Computed values

[B3LYP-D4/C-PCM] second intermediate in the aqueous cleavage of the Si-O bond of Si(C(CH3)3)(OH)2-OSiH3 (a cluster model of a low-k film or a silane's monolayer) by H3PO4, 3 further explicit waters, etchant at 1 mol/L, associative path; at this point: adduct: Si-O distance (bond to the leaving group) = 1.864 Å